DFT results

compound; space group; case; method; remark; specific surface energy [J/m²]
ordered Sr0.25Ca0.75Cu; P3m1; (11-20) face, 4.2 Å film; HISS; doubtful: it includes the strain energy of another functional's geometry; 0.68